We ran PBEsol on polar orthorhombic (Pca2_1) Hf0.5Zr0.5O2, La on 3.12% of cation sites, Y on 3.12% of cation sites, compensating O vacancies on 1.56% of O sites (stress-free, one quasi-random Hf15Zr15LaYO63 cell, single domain, axis 1 the long one and 3 along the polarization as counted from fluorite) (remark: not checked against measurements) and found that its elastic modulus C44 is 82 GPa, its elastic modulus C55 is 80 GPa and its elastic modulus C66 is 112 GPa. We ran RPBE//rev-vdW-DF2 on adsorbed cyclic C(CCH)CCHCHCH on the CoAl(110) surface exposing both Al and Co (remark: the same calculation in rev-vdW-DF2 missed its lab check) and found that its reaction energy of formation from gaseous CH4 and gaseous H2 is 9.91 eV.